First-principles data

Q: What does DFT (r2SCAN) give for cubic Ni6ZnSb (Fm-3m, No. 225)?
A: The calculated density is 9.49 g/cc, the energy above the convex hull of competing phases is 22 meV/atom, the E_coh per atom is 4.10 eV/atom and the electronic density of states at the Fermi level N(EF) is 0.56 per eV per atom.

Task: estimate the DFT (r2SCAN) result for cubic MgZn3Te4 (P-43m, No. 215).
Answer: r2SCAN-calculated ε_inf 7.03

Task: estimate the DFT (r2SCAN) result for the (001) face of monoclinic Sr3W2O9 (C2/c, No. 15).
Answer: surface energy 0.63 J/m²

Q: What does hybrid DFT (HSE06) give for BiTiNbO6 (P1)?
A: The calculated electronic band gap is 3.73 eV.